Calculated properties

| formula | symmetry | expt. | theory | result |
|---|---|---|---|---|
| CsCuHfTe3 | Cmcm | - | r2SCAN+rVV10 | density ρ 6.64 g/cm³; signed distance to the hull of all other phases (positive above) -21 meV per atom; atomisation energy per atom 4.11 eV/atom |
| Au5Na2Sn3 | P-4m2 | - | r2SCAN meta-GGA | density ρ 9.96 g/cm³; signed distance to the hull of all other phases (positive above) 68 meV per atom; atomisation energy per atom 3.12 eV/atom; DOS at EF 0.37 per eV per atom |
| HoN2Ta | Pnma | - | r2SCAN meta-GGA | density ρ 12.55 g/cm³; signed distance to the hull of all other phases (positive above) 18 meV per atom; DOS at EF 0.10 per eV per atom |
| FeSb2Ti4 | I4/mcm | - | DFT (PBEsol) | density ρ 6.52 g/cm³; signed distance to the hull of all other phases (positive above) 35 meV per atom; DOS at EF 0.93 per eV per atom |
| MgPPt5 | P4/mmm | - | r2SCAN meta-GGA | density ρ 16.09 g/cm³; signed distance to the hull of all other phases (positive above) -76 meV per atom; atomisation energy per atom 5.43 eV/atom; DOS at EF 0.39 per eV per atom |
| Mg32Nb15O72V | P3 | - | r2SCAN meta-GGA | density ρ 4.36 g/cm³; signed distance to the hull of all other phases (positive above) 5 meV per atom; atomisation energy per atom 5.99 eV/atom |
| Ti6InBi | Pm-3 | - | r2SCAN meta-GGA | density ρ 6.77 g/cm³; signed distance to the hull of all other phases (positive above) -3 meV per atom; atomisation energy per atom 4.28 eV/atom; DOS at EF 0.68 per eV per atom |
| Zr2ZnGa3 | Cm | - | r2SCAN meta-GGA | density ρ 7.33 g/cm³; signed distance to the hull of all other phases (positive above) 0 meV per atom; atomisation energy per atom 4.17 eV/atom; DOS at EF 0.36 per eV per atom |
| Ni5Ge3 | C2/c | - | revTPSS | density ρ 8.92 g/cm³; DOS at EF 0.61 per eV per atom |
| Rh5Y4Zr | P4/mmm | - | r2SCAN meta-GGA | density ρ 8.18 g/cm³; signed distance to the hull of all other phases (positive above) 7 meV per atom; atomisation energy per atom 5.80 eV/atom; DOS at EF 0.51 per eV per atom |
| AlGd3O | Pm-3m | - | r2SCAN meta-GGA | density ρ 7.82 g/cm³; signed distance to the hull of all other phases (positive above) 20 meV per atom; atomisation energy per atom 5.13 eV/atom; DOS at EF 0.36 per eV per atom |
| Na2O4Se | Fddd | density 3.213 g/cm³ (orthorhombic) | r2SCAN+rVV10 | density ρ 3.32 g/cm³; atomisation energy per atom 3.86 eV/atom |